First-principles data

Sc8GaC4 [I4/m, No. 87] by r2SCAN -> electrons per atom (filled shells, Sc 3d) 1.7, band centre from the Fermi level (filled shells, Sc 3d) -2.03 eV, electrons per atom (filled shells, Ga 4s) 1.4, band centre from the Fermi level (filled shells, Ga 4s) -5.85 eV, electrons per atom (filled shells, Ga 4p) 2.7, band centre from the Fermi level (filled shells, Ga 4p) -1.53 eV